compound; case; functional; remark; reaction energy (from the separated reactants to the separated products) [eV]
aminated (001) surface of monoclinic HfO₂ with bridging NH₂ and OH densities of 3.8 and 3.8 nm⁻², respectively; reaction O-H* + MoOCl4 → O-MoOCl3* + HCl, 1.06 nm² cell; r2SCAN+rVV10; "not checked against measurements; the slab has a lower form"; -0.33